We ran GAM on rhombohedral MgBe2Zn2S5 in R3m (-1% biaxial strain in the (10-10) plane) and found that its V/N is 18.5 Å³ per atom.
We ran r²SCAN+D3(BJ)-ATM on triclinic Rb2TeSeS4 in P1 (-2.4% uniaxial strain along [001]) and found that its V/N is 30.4 Å³ per atom.